Task: estimate the vdW-DF2 result for the neutral B interstitial (B(i)) in NiAuAgIn2 in P3m1 (30-atom supercell, referenced to the pure elements) (remark: doubtful: it includes the strain energy of another functional's geometry).
Answer: defect formation enthalpy ΔHf 0.98 eV

Task: estimate the DFT-HSE06 result for a neutral vacancy on the Se sublattice (V(Se)) (next to 2 Pd and 1 Sn) in a sheet of PdSnSe4 (36-atom supercell, referenced to the pure elements).
Answer: defect formation enthalpy ΔHf 1.15 eV

Task: estimate the BEEF-vdW result for a neutral F interstitial in K3NaP2O6F2 in P-3m1 (42-atom cell, from the pure elements) (remark: doubtful: it includes the strain energy of another functional's geometry).
Answer: defect formation enthalpy ΔHf -0.20 eV

Q: What does DFT (LDA) give for a neutral vacancy on the Sb sublattice (V(Sb)) (site 2 of 3) in In3Al4P4Sb3 in R3m (42-atom supercell, referenced to the pure elements) (remark: doubtful: it includes the strain energy of another functional's geometry)?
A: The defect formation enthalpy ΔHf is 0.10 eV.

Task: estimate the r2SCAN+D3(BJ)-ATM result for a neutral vacancy on the Pt sublattice (V(Pt)) (next to 5 Se and 1 Te) in Pt3SSe3Te2 in Cm (27-atom supercell, referenced to the pure elements) (remark: doubtful: it includes the strain energy of another functional's geometry).
Answer: defect formation enthalpy ΔHf 2.36 eV

Task: estimate the DFT-PBEsol result for a neutral vanadium antisite on the Co site in V4Fe3Co in P4/mmm (32-atom supercell, referenced to the pure elements).
Answer: defect formation enthalpy ΔHf -0.35 eV

Q: What does rev-vdW-DF2 give for the neutral H interstitial (H(i)) in Nb5B2As in Fmmm (32-atom supercell, referenced to the pure elements) (remark: doubtful: it includes the strain energy of another functional's geometry)?
A: The defect formation enthalpy ΔHf is -0.59 eV.

Q: What does DFT-PBEsol give for a neutral vacancy on the N sublattice (V(N)) (site 2 of 4) in NbW2AlN4 in Pm (32-atom supercell, referenced to the pure elements)?
A: The defect formation enthalpy ΔHf is 1.29 eV.

Q: What does DFT-PBEsol give for a neutral vacancy on the N sublattice (V(N)) (next to 1 Al) in In3Al3N4P2 in P1 (24-atom supercell, referenced to the pure elements)?
A: The defect formation enthalpy ΔHf is 2.22 eV.

Q: What does DFT (LDA) give for a neutral S antisite on the Sn site (S(Sn)) (site 1 of 2) in TiSn2PtS8 in P2/m (24-atom supercell, referenced to the pure elements) (remark: doubtful: it includes the strain energy of another functional's geometry)?
A: The defect formation enthalpy ΔHf is 2.56 eV.

Q: What does rVV10 give for a neutral vacancy on the Pu sublattice (V(Pu)) in plutonium(III) iodide in Cmcm (24-atom supercell, Pu-rich conditions) (remark: doubtful)?
A: The defect formation enthalpy ΔHf is 5.29 eV.

Task: estimate the r2SCAN+SOC result for the neutral H interstitial (H(i)) in NbWIrO9 in P3 (36-atom supercell, referenced to the pure elements) (remark: doubtful: it includes the strain energy of another functional's geometry).
Answer: defect formation enthalpy ΔHf -1.91 eV

Q: What does DFT-PBEsol give for a neutral Zr vacancy in Zr2Ti6Si7Ge in Cm (32-atom cell, from the pure elements)?
A: The defect formation enthalpy ΔHf is 3.77 eV.

Task: estimate the DFT-HSE06 result for a neutral vacancy on the Ti sublattice (v(Ti)) in Ti2V8GeSi5 in P1 (32-atom supercell, referenced to the pure elements) (remark: doubtful: it includes the strain energy of another functional's geometry).
Answer: defect formation enthalpy ΔHf 1.38 eV

Q: What does DFT-PBEsol give for a neutral Si antisite on the Ni site (Si(Ni)) (site 3 of 3) in Ca2Ni4InSi3 in P-4m2 (30-atom supercell, referenced to the pure elements)?
A: The defect formation enthalpy ΔHf is 0.46 eV.

Task: estimate the PET-OMat-S (machine-learned potential) result for a neutral vacancy on the P sublattice (V(P)) in ScCu4P2 in P42/mnm (28-atom supercell, referenced to the pure elements).
Answer: defect formation enthalpy ΔHf 1.96 eV

Task: estimate the DFT-HSE06 result for a neutral Sn antisite on the Sr site (Sn(Sr)) in Sr3Ir4Sn4 in I-42m (33-atom supercell, referenced to the pure elements) (remark: doubtful: it includes the strain energy of another functional's geometry).
Answer: defect formation enthalpy ΔHf 2.48 eV

Q: What does optB88-vdW give for a neutral vacancy on the Cd sublattice (V(Cd)) (site 3 of 6) in Cd6ZnSe3Te4 in P1 (28-atom supercell, referenced to the pure elements) (remark: doubtful: it includes the strain energy of another functional's geometry)?
A: The defect formation enthalpy ΔHf is 2.59 eV.

Task: estimate the PET-OMat-S (machine-learned potential) result for the neutral H interstitial (H(i)) in Sc4Pt3Ag in R-3m (32-atom supercell, referenced to the pure elements).
Answer: defect formation enthalpy ΔHf -0.02 eV

Q: What does DFT (LDA) give for a neutral Pd antisite on the Au site (Pd(Au)) (next to 1 Al, 7 Au and 4 Pd) in PdAu3Al in C2/m (30-atom supercell, referenced to the pure elements) (remark: doubtful: it includes the strain energy of another functional's geometry)?
A: The defect formation enthalpy ΔHf is -0.09 eV.

Q: What does DFT-r2SCAN give for a neutral vacancy on the P sublattice (V(P)) (6-fold site) in MnCo6P4 in P-6m2 (33-atom supercell, referenced to the pure elements)?
A: The defect formation enthalpy ΔHf is 2.62 eV.

Task: estimate the PET-MAD-S 1.6 (machine-learned potential) result for a neutral Al vacancy (3-fold site) in In3Al2N3As2 in Cm (30-atom cell, from the pure elements).
Answer: defect formation enthalpy ΔHf 4.56 eV

Q: What does DFT-r2SCAN give for a neutral Te antisite on the Si site (Te(Si)) in Y4SiPTe2 in P2/m (32-atom supercell, referenced to the pure elements)?
A: The defect formation enthalpy ΔHf is -1.08 eV.

Task: estimate the DFT-HSE06 result for a neutral vacancy on the Ga sublattice (V(Ga)) (site 3 of 3) in Ga3Al3P4As2 in Cm (36-atom supercell, referenced to the pure elements) (remark: doubtful: it includes the strain energy of another functional's geometry).
Answer: defect formation enthalpy ΔHf 4.78 eV